Computed values

Within PBEsol+SOC, GdVO4 (I41/a) is found to have a highest spin magnetic moment among all atomic sites of 6.744 μ_B and a largest orbital moment magnitude on any atom of 0.014 μ_B.
Within r²SCAN, MgHg5Se4Te2 (P3m1) (-1% equibiaxial strain in (0001)) is found to have an average volume per atom of 31 Å^3/atom.